Simulation summary

HfTaGaC (P-3m1), (10-10) surface, 13.7 Å film; DFT-HSE06; work function: 3.97 eV
intermetallic Au₄Cu₄In (100) surface (#87), 8.0 Å thick film; HISS; work function: 4.51 eV
intermetallic Ti₂Pt₂In (100) surface (#127), 3.7 Å thick film; HSEsol; calculated band gap: 0.00 eV
orthorhombic AgInS₂ (100) surface, 10.5 Å thick film; vdW-DF2; electron affinity: 5.21 eV
intermetallic TaCo₂Cu (#225), manganese at the tantalum position (Mn_Ta), 1 out of 8; DFT-r2SCAN (remark: doubtful: it includes the strain energy of another functional's geometry); substitution energy: 0.91 eV
ilmenite-type MgO₃Si, iron at the magnesium position (Fe_Mg), 1 out of 8; DFT-HSE06; calculated gap between filled and empty levels: 3.997 eV; net spin moment of the cell: 4 μB; largest spin moment on one atom: 3.659 μB
intermetallic Co₃Ni₈ (100) surface (#12), 3.8 Å thick film; LDA (VWN); net magnetic moment: 1.01 μB/atom
KCrO2 (P63/mmc), (11-20) surface, 6.1 Å film; DFT-HSE06 (remark: not the ground state); net magnetic moment: 0.75 μB/atom
NaTaBr6 (C2/m), sheet, 2 layers; rVV10; electron affinity: 5.13 eV
intermetallic Mn₂FePtNi₂ (110) surface (#99), 7.7 Å thick film; DFT-PBEsol; density of states within about 0.2 eV of the Fermi level: 0.851 states/eV per atom; spin polarisation near the Fermi level: -38.94 %; largest spin moment on one atom: 3.980 μB
intermetallic Mg₅Zr₄ (#139); r2SCAN+rVV10; density of states within about 0.4 eV of the Fermi level: 0.739 states/eV per atom
Cl₆PoRb₂ (#87); DFT-HSE06; calculated band gap: 4.35 eV